{"formula": "cobalt", "case": "film with its surfaces parallel to the (0001) planes, approx. thickness 10 Å, Ir instead of the outermost Co", "xc": "HSE06", "theoretical E_g [eV]": 0.00}
{"formula": "In1 Pt5", "sg": "P-62m", "case": "point defect Zn_Pt (next to 2 In and 10 Pt), on 1 of 30 sublattice sites", "xc": "HSE12", "DOS near E_F (about ±0.4 eV) [states/eV per atom]": 0.587}
{"formula": "Ba4 Pd3", "sg": "I-43d", "case": "point defect Ba_i^{×}, 28-atom simulation cell", "xc": "HISS", "DOS near E_F (about ±0.4 eV) [states/eV per atom]": 0.506}
{"formula": "Au1 In1 Pd1", "sg": "R-3m", "xc": "SevenNet-0 (machine-learned potential)", "remark": "without LO-TO splitting", "top zone-centre optical mode [1/cm]": 174}
{"formula": "Nb1 Ta4 W1(110)", "sg": "P4/mmm", "case": "6.9-Å-thick slab", "xc": "LDA", "DOS near E_F (about ±0.2 eV) [states/eV per atom]": 1.067}
{"formula": "Ga7 P5 Sb2", "sg": "Cm", "case": "point defect In_Ga (site 3 of 7), on 1 of 21 sublattice sites", "xc": "r²SCAN", "substitution energy E_sub [eV]": 0.10}
{"formula": "Hf2TaNi", "sg": "P4/mmm", "case": "(110) surface, 6.6 Å film", "xc": "LDA", "DOS near E_F (about ±0.2 eV) [states/eV per atom]": 1.000}
{"formula": "MgO2", "sg": "Pa-3", "case": "Zr substituting for Mg, 1 in 8", "xc": "r²SCAN", "substitution energy E_sub [eV]": -2.40}
{"formula": "As3 La2 Pd4 Te1", "sg": "P-4m2", "xc": "r2SCAN+SOC", "DOS near E_F (about ±0.4 eV) [states/eV per atom]": 0.455}
{"formula": "Au1 Hf1 In1", "sg": "Cmcm", "xc": "PET-OMAD-S (machine-learned potential)", "K_0 [GPa]": 91}
{"formula": "Al1 W2(11-20)", "sg": "P-3m1", "case": "8.9-Å-thick slab", "xc": "r2SCAN+SOC", "DOS near E_F (about ±0.2 eV) [states/eV per atom]": 0.653}
{"formula": "Au4 Ni3", "sg": "I4/mmm", "case": "point defect V_Ni^{×} (13-fold site), supercell size: 35 atoms, chemical potential limit: Ni-rich", "xc": "r²SCAN", "defect formation energy [eV]": 0.66}